DFT results

Formula, Space group, Method, Lowest zone-center optical phonon frequency (negative if imaginary) [1/cm]
BiSnCuPd, "Pmm2, #25", PET-OMat-S (machine-learned potential), 39.20